We ran r²SCAN+rVV10 on tungsten disulfide (P-6m2) (remark: has imaginary modes) and found that its largest imaginary phonon frequency is -10 cm-1 and its largest phonon frequency in the Brillouin zone is 442 cm-1.
When SrCa2CrF8 (Pmmm) is calculated with r²SCAN+U (remark: has imaginary modes), the largest imaginary phonon frequency is -217 cm-1, the largest phonon frequency in the Brillouin zone is 483 cm-1 and the highest zone-center longitudinal optical phonon frequency is 483 cm-1.
We ran r2SCAN on sodium tetratungstate (C2/m) (remark: has imaginary modes) and found that its largest imaginary phonon frequency is -138 cm-1, its largest phonon frequency in the Brillouin zone is 1025 cm-1 and its highest zone-center longitudinal optical phonon frequency is 984 cm-1.
When barium copper niobate (C2/m) is calculated with r2SCAN (remark: has imaginary modes), the largest imaginary phonon frequency is -40 cm-1, the largest phonon frequency in the Brillouin zone is 797 cm-1 and the highest zone-center longitudinal optical phonon frequency is 789 cm-1.
We ran r2SCAN on La2AuAs2O (C2/m) (remark: has imaginary modes) and found that its largest imaginary phonon frequency is -16 cm-1.
We ran r²SCAN+U on Sr4GaMoO8 (Cmmm) (remark: has imaginary modes) and found that its largest imaginary phonon frequency is -348 cm-1 and its largest phonon frequency in the Brillouin zone is 833 cm-1.
We ran r²SCAN+U on calcium chromate(V) (C2) (remark: has imaginary modes) and found that its largest imaginary phonon frequency is -60 cm-1, its largest phonon frequency in the Brillouin zone is 955 cm-1 and its highest zone-center longitudinal optical phonon frequency is 941 cm-1.
When SnGe2F6 (C2/c) is calculated with r²SCAN+rVV10 (remark: has imaginary modes), the largest imaginary phonon frequency is -15 cm-1, the largest phonon frequency in the Brillouin zone is 583 cm-1 and the highest zone-center longitudinal optical phonon frequency is 580 cm-1.
When CuV3O8 (Cm) is calculated with r2SCAN (remark: has imaginary modes), the largest imaginary phonon frequency is -17 cm-1.
When Heusler Pd2ZrAl (Fm-3m) is calculated with r2SCAN (remark: has imaginary modes), the largest imaginary phonon frequency is -16 cm-1 and the largest phonon frequency in the Brillouin zone is 274 cm-1.
When lanthanum oxynitrate (Pmmn) is calculated with r2SCAN (remark: has imaginary modes), the largest imaginary phonon frequency is -74 cm-1, the largest phonon frequency in the Brillouin zone is 1598 cm-1 and the highest zone-center longitudinal optical phonon frequency is 1598 cm-1.
We ran r²SCAN+rVV10 on Ni2In-type rubidium sulfide (remark: has imaginary modes) and found that its largest imaginary phonon frequency is -30 cm-1, its largest phonon frequency in the Brillouin zone is 236 cm-1 and its highest zone-center longitudinal optical phonon frequency is 236 cm-1.
When Ba3Fe2ZrO8 (P-3m1) is calculated with r²SCAN+U (remark: has imaginary modes), the largest imaginary phonon frequency is -106 cm-1, the largest phonon frequency in the Brillouin zone is 821 cm-1 and the highest zone-center longitudinal optical phonon frequency is 812 cm-1.
When BaTaS3 (P6_3/mmc) is calculated with r2SCAN (remark: has imaginary modes), the largest imaginary phonon frequency is -30 cm-1 and the largest phonon frequency in the Brillouin zone is 393 cm-1.
We ran r2SCAN on BaSrZrSnO6 (F-43m) (remark: has imaginary modes) and found that its largest imaginary phonon frequency is -112 cm-1 and its largest phonon frequency in the Brillouin zone is 807 cm-1.
We ran r2SCAN on Ni2VSn (C2/m) (remark: has imaginary modes) and found that its largest imaginary phonon frequency is -23 cm-1 and its largest phonon frequency in the Brillouin zone is 255 cm-1.
When SrSeS2 (C2/c) is calculated with r²SCAN+rVV10 (remark: has imaginary modes), the largest imaginary phonon frequency is -35 cm-1 and the largest phonon frequency in the Brillouin zone is 383 cm-1.
When SrPt2Sb2 (P4/nmm) is calculated with r2SCAN (remark: has imaginary modes), the largest imaginary phonon frequency is -48 cm-1 and the largest phonon frequency in the Brillouin zone is 187 cm-1.
We ran r²SCAN+rVV10 on K2AgVS4 (Fddd) (remark: has imaginary modes) and found that its largest imaginary phonon frequency is -19 cm-1 and its largest phonon frequency in the Brillouin zone is 487 cm-1.
We ran r2SCAN on Cu3Ti2Ta2O12 (C2/m) (remark: has imaginary modes) and found that its largest imaginary phonon frequency is -173 cm-1 and its largest phonon frequency in the Brillouin zone is 850 cm-1.
We ran r2SCAN on BaAg2ZnF6 (P2_1/c) (remark: has imaginary modes) and found that its largest imaginary phonon frequency is -52 cm-1, its largest phonon frequency in the Brillouin zone is 448 cm-1 and its highest zone-center longitudinal optical phonon frequency is 447 cm-1.
When CuPd2F6 (P4_2/mnm) is calculated with r2SCAN (remark: has imaginary modes), the largest imaginary phonon frequency is -64 cm-1, the largest phonon frequency in the Brillouin zone is 501 cm-1 and the highest zone-center longitudinal optical phonon frequency is 501 cm-1.
We ran r²SCAN+rVV10 on B4O5F2 (C2/m) (remark: has imaginary modes) and found that its largest imaginary phonon frequency is -57 cm-1, its largest phonon frequency in the Brillouin zone is 1617 cm-1 and its highest zone-center longitudinal optical phonon frequency is 1617 cm-1.
We ran r²SCAN+rVV10 on C11H6Li2N6O (Ima2) (remark: has imaginary modes) and found that its largest imaginary phonon frequency is -96 cm-1 and its largest phonon frequency in the Brillouin zone is 3172 cm-1.
When Ag4RhF7 (F-43m) is calculated with r2SCAN (remark: has imaginary modes), the largest imaginary phonon frequency is -54 cm-1, the largest phonon frequency in the Brillouin zone is 550 cm-1 and the highest zone-center longitudinal optical phonon frequency is 546 cm-1.
When L10 VIr (P4/mmm) is calculated with r2SCAN (remark: has imaginary modes), the largest imaginary phonon frequency is -72 cm-1 and the largest phonon frequency in the Brillouin zone is 317 cm-1.
When CuV4O11 (Cm) is calculated with r2SCAN (remark: has imaginary modes), the largest imaginary phonon frequency is -90 cm-1, the largest phonon frequency in the Brillouin zone is 1034 cm-1 and the highest zone-center longitudinal optical phonon frequency is 1034 cm-1.
We ran r2SCAN on NaEuPS4 (P2_1/m) (remark: has imaginary modes) and found that its largest imaginary phonon frequency is -55 cm-1, its largest phonon frequency in the Brillouin zone is 607 cm-1 and its highest zone-center longitudinal optical phonon frequency is 601 cm-1.
We ran r2SCAN on Ba2NbN3 (Cmce) (remark: has imaginary modes) and found that its largest imaginary phonon frequency is -78 cm-1 and its largest phonon frequency in the Brillouin zone is 929 cm-1.
When TiSn(BO3)2 (R-3) is calculated with r2SCAN (remark: has imaginary modes), the largest imaginary phonon frequency is -88 cm-1, the largest phonon frequency in the Brillouin zone is 1358 cm-1 and the highest zone-center longitudinal optical phonon frequency is 1351 cm-1.
We ran r2SCAN on SnTeO4 (Pnc2) (remark: has imaginary modes) and found that its largest imaginary phonon frequency is -99 cm-1, its largest phonon frequency in the Brillouin zone is 696 cm-1 and its highest zone-center longitudinal optical phonon frequency is 696 cm-1.
When CaNi2(PO4)2 (R-3) is calculated with r²SCAN+U (remark: has imaginary modes), the largest imaginary phonon frequency is -51 cm-1, the largest phonon frequency in the Brillouin zone is 1207 cm-1 and the highest zone-center longitudinal optical phonon frequency is 1199 cm-1.